Calculations on a (110) slab of intermetallic Y$_4$AgIn in P4/mmm (slab thickness = 7.5 Å) with HSE06 yield a work function of 3.08 eV.
Calculations on a (110) slab of intermetallic MgZrCo in Cmcm (slab thickness = 12.4 Å) with r2SCAN+rVV10 yield a work function of 2.87 eV.
Calculations on a (010)-oriented film of intermetallic LaNi$_2$Zn$_5$ (approximately 7 Å thick, indexed in the ordered unit cell, with Hg on the outermost Zn sites) with PBEsol yield a work function of 4.05 eV.
Calculations on a (110) slab of fcc zirconium (slab thickness = 11.0 Å) with HSE06 yield a work function of 3.12 eV. In experiments on Zr (P63/mmc), the work function is 4 eV (polycrystal, preferred literature value).